First-principles data

1. wurtzite aluminum nitride, (Zr_Al–S_N) defect complex, charge 0, spin 1, about C3v symmetry, nucleus: Al with 4 N at 1.89 to 1.92 Å, 4.38 Å from the atom with the most spin: r2SCAN on HSE06 geometries (remark: the isotropic part lacks core polarization) isotropic hyperfine parameter a for ²⁷Al -2.06 MHz, ²⁷Al dipolar hyperfine coupling b (A∥ = a_iso + 2b) -0.09 MHz